Calculated properties

r2SCAN on HSE06 geometries gives the yttrium-zirconium pair (YHf–ZrHf) in monoclinic hafnium(IV) oxide in No. 14 (charge 0, spin 1/2, about C1 symmetry, nucleus: O with 3 Hf at 2.05 to 2.17 Å, 2.62 Å from the atom with the most spin) a CQ(¹⁷O) of -1.69 MHz and a Voronoi spin population of the atom of 0.111 electrons.

r2SCAN on HSE06 geometries gives the aluminum-hydrogen pair (Al_Zr–H_i) in ordered Hf0.5Zr0.5O2 in No. 7 (polar orthorhombic phase, Hf and Zr in alternate (001) planes, charge +1, spin 1/2, about C1 symmetry, nucleus: O with 1 H at 0.98 Å, 1 Al at 1.93 Å, 1 Hf at 2.37 Å and 1 Zr at 2.61 Å, 2.76 Å from the atom with the most spin) (remark: a lower, rearranged state exists) a CQ(¹⁷O) of -5.06 MHz and a Voronoi spin population of the atom of 0.021 electrons.

r2SCAN on HSE06 geometries predicts that the titanium-oxygen pair (Ti_Zr–O_i) in monoclinic zirconium(IV) oxide in No. 14 (charge +1, spin 1/2, about C1 symmetry, nucleus: O with 1 O at 1.35 Å and 3 Zr at 2.20 to 2.78 Å, part of the defect and with the most spin) (remark: the sign means little, as η is near 1) has a CQ(¹⁷O) of 13.3 MHz.

r2SCAN on HSE06 geometries predicts that the silicon-titanium pair (SiHf–TiHf) in hafnium(IV) silicate (HfSiO4) in No. 141 (charge +1, spin 1/2, about C1 symmetry, nucleus: O with 1 Si at 1.64 Å and 2 Hf at 2.14 to 2.24 Å, 2.54 Å from the atom with the most spin) (remark: the sign means little, as η is near 1) has a CQ(¹⁷O) of -1.99 MHz.